We ran r2SCAN+rVV10 on GeAs2Te4 [R-3m] (-0.5% biaxial strain in the (0001) plane) and found that its lattice strain Δd/d<sub>0</sub> of the (0001) planes is 0.573 %. When InNb<sub>3</sub>Ru<sub>4</sub> [R-3m] ((0001) biaxial strain, ε = -0.75%) is calculated with r2SCAN, the lattice strain Δd/d<sub>0</sub> of the (0001) planes is 0.739 %. When LaMnO<sub>6</sub>Sb [P312] ((0001) biaxial strain, ε = -1%) is calculated with PBEsol, the lattice strain Δd/d<sub>0</sub> of the (0001) planes is 1.128 %. We ran r2SCAN+D3(BJ) on Pt<sub>3</sub>S<sub>3</sub>Se<sub>2</sub>Te [P3m1] ((0001) biaxial strain, ε = -1%) and found that its lattice strain Δd/d<sub>0</sub> of the (0001) planes is 2.315 %. When Co<sub>2</sub>Ga<sub>2</sub>Ge [P-3m1] ((0001) biaxial strain, ε = +2%) is calculated with r2SCAN, the lattice strain Δd/d<sub>0</sub> of the (0001) planes is -1.075 %. We ran r2SCAN on Cd3Mg2Te5 [R3m] (+0.8% biaxial strain in the (0001) plane) and found that its lattice strain Δd/d<sub>0</sub> of the (0001) planes is -0.634 %. When Ga7AlTe3Se5 [P3m1] (-1.5% biaxial strain in the (0001) plane) is calculated with r2SCAN+D3(BJ), the lattice strain Δd/d<sub>0</sub> of the (0001) planes is 0.914 %. When Cd<sub>2</sub>MgTe<sub>7</sub>Zn<sub>4</sub> [R3m] ((0001) biaxial strain, ε = +0.75%) is calculated with r2SCAN, the lattice strain Δd/d<sub>0</sub> of the (0001) planes is -0.487 %. We ran r2SCAN on Cu<sub>2</sub>PdTe<sub>6</sub> [P-31m] ((0001) biaxial strain, ε = +1%) and found that its lattice strain Δd/d<sub>0</sub> of the (0001) planes is -0.953 %. We ran PBEsol on CuNi<sub>2</sub> [P-3m1] ((0001) biaxial strain, ε = +0.75%) and found that its lattice strain Δd/d<sub>0</sub> of the (0001) planes is -0.477 %. We ran r2SCAN on NaRuBiSbO6 [R3] (+2.4% biaxial strain in the (0001) plane) and found that its lattice strain Δd/d<sub>0</sub> of the (0001) planes is -2.758 %. When InGa6As3Sb4 [R3m] (-1% biaxial strain in the (0001) plane) is calculated with r2SCAN, the lattice strain Δd/d<sub>0</sub> of the (0001) planes is 0.473 %. When GaIn<sub>3</sub>Se<sub>2</sub>Te<sub>2</sub> [R3m] ((0001) biaxial strain, ε = -1.2%) is calculated with HSE06+D3, the lattice strain Δd/d<sub>0</sub> of the (0001) planes is 0.503 %. When B<sub>3</sub>Re [R-3m] ((0001) biaxial strain, ε = -1.5%) is calculated with r2SCAN, the lattice strain Δd/d<sub>0</sub> of the (0001) planes is 1.256 %. We ran r2SCAN+D3(BJ) on Al<sub>2</sub>CdO<sub>6</sub>Sn [P-3m1] ((0001) biaxial strain, ε = -2%) and found that its lattice strain Δd/d<sub>0</sub> of the (0001) planes is 3.883 %. We ran HSE06+D3 on F<sub>2</sub>O<sub>6</sub>P<sub>2</sub>Si [P-3] ((0001) biaxial strain, ε = +0.75%) and found that its lattice strain Δd/d<sub>0</sub> of the (0001) planes is -0.876 %. We ran r2SCAN on Mg<sub>2</sub>Pt<sub>3</sub>Sc<sub>2</sub> [R-3m] ((0001) biaxial strain, ε = +3%) and found that its lattice strain Δd/d<sub>0</sub> of the (0001) planes is -2.495 %. We ran r2SCAN+D3(BJ) on β-InSe ((0001) biaxial strain, ε = +2%) and found that its lattice strain Δd/d<sub>0</sub> of the (0001) planes is -1.360 %. When AgF<sub>6</sub>KPt [P312] ((0001) biaxial strain, ε = -2%) is calculated with r2SCAN, the lattice strain Δd/d<sub>0</sub> of the (0001) planes is 4.184 %. We ran r2SCAN+D3(BJ) on S<sub>2</sub>Sc<sub>3</sub>Te [P-3m1] ((0001) biaxial strain, ε = -2.25%) and found that its lattice strain Δd/d<sub>0</sub> of the (0001) planes is 1.616 %. When Ba<sub>3</sub>HfO<sub>9</sub>Sc<sub>2</sub> [P-3m1] ((0001) biaxial strain, ε = +0.5%) is calculated with r2SCAN, the lattice strain Δd/d<sub>0</sub> of the (0001) planes is -0.418 %. When Ga<sub>3</sub>Mn<sub>2</sub> [P-3m1] ((0001) biaxial strain, ε = -1.2%) is calculated with PBEsol, the lattice strain Δd/d<sub>0</sub> of the (0001) planes is 0.398 %. When Sc3TiSn2N2 [P3m1] (+0.8% biaxial strain in the (0001) plane) is calculated with r2SCAN, the lattice strain Δd/d<sub>0</sub> of the (0001) planes is -0.389 %. When Mo<sub>6</sub>Ti<sub>7</sub> [R-3m] ((0001) biaxial strain, ε = +0.75%) is calculated with r2SCAN, the lattice strain Δd/d<sub>0</sub> of the (0001) planes is -0.745 %. When Ca<sub>4</sub>Co<sub>3</sub>Ir<sub>3</sub>Pb<sub>2</sub> [R-3m] ((0001) biaxial strain, ε = +3%) is calculated with r2SCAN, the lattice strain Δd/d<sub>0</sub> of the (0001) planes is -1.758 %. When Al<sub>2</sub>C<sub>2</sub>Cr<sub>3</sub>Nb [P3m1] ((0001) biaxial strain, ε = -2%) is calculated with r2SCAN, the lattice strain Δd/d<sub>0</sub> of the (0001) planes is 1.347 %. When Mg2Ga2S5 [P-3m1] (-1% biaxial strain in the (0001) plane) is calculated with HSE06+D3, the lattice strain Δd/d<sub>0</sub> of the (0001) planes is 0.431 %. When LuNi3Si2 [P6/mmm] (+1.5% biaxial strain in the (0001) plane) is calculated with r2SCAN, the lattice strain Δd/d<sub>0</sub> of the (0001) planes is -0.959 %. When HfPbS<sub>3</sub> [R3c] ((0001) biaxial strain, ε = -0.8%) is calculated with HSE06, the lattice strain Δd/d<sub>0</sub> of the (0001) planes is 0.913 %. We ran PBEsol on Ge2STe [R3m] (+0.75% biaxial strain in the (0001) plane) and found that its lattice strain Δd/d<sub>0</sub> of the (0001) planes is -0.782 %. We ran r2SCAN+D3(BJ) on Ta2Sn3Te10 [P-3m1] (+3% biaxial strain in the (0001) plane) and found that its lattice strain Δd/d<sub>0</sub> of the (0001) planes is -2.590 %. When PdSeSnTe<sub>3</sub> [P3m1] ((0001) biaxial strain, ε = +0.75%) is calculated with r2SCAN, the lattice strain Δd/d<sub>0</sub> of the (0001) planes is -1.214 %.